Calculated properties

Q: What does Stillinger-Weber (force field) give for Cd3SSe2 [No. 156] (remark: without LO-TO splitting)?
A: The maximum zone-center phonon frequency (no LO-TO splitting) is 366 cm-1.

Q: What does HSE06 give for Ir2CuAl4 [No. 166]?
A: The lowest optical-branch frequency at the BZ center (negative for an imaginary mode) is 74.46 cm-1.